Computed values

DFT-PBE run on TiZrHf₂Se₈ [I4̄2m] (remark: doubtful: the gap is so narrow that the bands may be inverted) finished: direction-averaged hole mass mh (harmonic mean) = 0.325 m0